DFT results

Task: estimate the PBEsol + spin-orbit coupling result for dyscrasite (Ag3Sb) (#25).
Answer: temperature coefficient of resistivity at room temperature 0.34 % per K, resistivity ρ at T = 77 K 4.2 micro-ohm cm, 300 K resistivity of a 8 nm line along the most conductive of the three axes 25 micro-ohm cm, current-weighted electron mean free path at room temperature 7.1 nm, Drude lifetime τD at room temperature 6.6 fs and Wiedemann–Franz electronic thermal conductivity at room temperature 40 W/m·K

Q: What does r2SCAN+U give for VOF (#4) (temp. 600 K)?
A: The frequency at 50% cumulative lattice thermal conductivity is 102 1/cm and the frequency at 90% cumulative lattice thermal conductivity is 220 1/cm.